| Crystal | Symmetry | Case | Functional | Remark | Result | lab value |
|---|---|---|---|---|---|---|
| Al3PAsSb | #156 | - | PBEsol | doubtful: the gap is so narrow that the bands may be inverted | hole mass (harmonic mean over directions) 0.284 m_e | - |
| Au2CdSnSeTe3 | #8 | - | LDA (VWN) | - | density of states within about 0.2 eV of the Fermi level 0.142 states/eV per atom | - |
| wolframite-type NiMoO4 | P2/c | +1% biaxial strain in the (010) plane | HSE06 | not the ground state | net moment 0.33 μB/atom | - |
| wurtzite cadmium(II) selenide | #186 | - | SOGGA | - | calculated smallest direct gap 0.581 eV | band gap = 1.75 eV (hexagonal) |
| YTeH | P-6m2 | -1.2% uniaxial strain along [0001] | PBEsol+SOC | - | calculated band gap 1.28 eV | - |
| ZrAgGa2 | P4/mmm | at 6 GPa | vdW-DF3-opt1 | - | density of states within about 0.2 eV of the Fermi level 0.346 states/eV per atom; mean Fermi velocity 6.373 10⁵ m/s | - |
| Pt5Sn2 | P4/mmm | - | PBEsol | - | elastic constant C33 253.4 GPa; elastic constant C44 82.77 GPa; Poisson's ratio (Hill average) 0.346; longitudinal speed of sound in a polycrystal 4.176 km/s; transverse speed of sound in a polycrystal 2.027 km/s; elastic Debye temperature 262.1 K | - |
| Bi2SSe2 | #166 | - | RPA@r2SCAN | - | energy of formation -0.44 eV/atom | - |
| Ga2AlBP4 | #156 | +3% (10-10) biaxial strain | GFN1-xTB (tight binding) | - | lowest optical phonon at the zone centre (negative if imaginary) 65.33 cm⁻¹ | - |
| PbAt2 | #186 | +2.4% [11-20] uniaxial strain | r2SCAN+SOC | - | calculated smallest direct gap 0.651 eV | - |
| InGa3N3As | #156 | - | PBEsol | - | shear modulus (Hill average) 52.95 GPa; Young's modulus (Hill average) 138.7 GPa; elastic constant C11 187.1 GPa; elastic constant C12 83.19 GPa; elastic constant C13 80.42 GPa; elastic constant C33 234.0 GPa | - |
| SnPt2S2Te3Se | #8 | - | r2SCAN+D3(BJ) | - | volume 24.6 Å³/atom | - |